Simulation summary

Task: estimate the DFT-r2SCAN result for TlSnAgS₃ (space group Cmcm) (+1.6% biaxial strain in the (001) plane, other dimensions held).
Answer: onset of strong absorption (10 per μm) 1.792 eV, reflectance at 589 nm 34.74 %, refractive index at 589 nm 3.788, refractive index at 193 nm 1.424 and extinction coefficient at 193 nm 1.558

Q: What does DFT-r2SCAN give for Te₂SeSO₈ (space group Cm) (+1% uniaxial strain along [010], other dimensions held)?
A: The mean distance to the nearest neighbour is 1.718 Å, the shortest distance from O to its first shell of neighbours is 1.519 Å and the longest distance from O to its first shell of neighbours is 2.063 Å.

Q: What does DFT-r2SCAN give for TiHf₅C₂N₄ (space group C2/m)?
A: The lattice constant a is 16.52 Å, the lattice constant b is 3.189 Å, the lattice constant c is 5.547 Å, the density is 12.28 g/cm³, the mean distance to the nearest neighbour is 2.235 Å and the β of the conventional cell is 109.2 °.

Task: estimate the PET-OMat-S (machine-learned potential) result for YGdSb₂ (space group R-3m).
Answer: lowest optical phonon at the zone centre (negative if imaginary) 95.98 cm⁻¹